{"compound": "cubic HgMoTa2", "space_group": "Fm-3m, #225", "system": "external pressure of 4 GPa", "method": "r²SCAN", "remark": "without LO-TO splitting", "top zone-centre optical mode [cm⁻¹]": 203}